When Na2SiP2 [Ibam] is calculated with HSE06, the E_form is -0.47 eV per atom.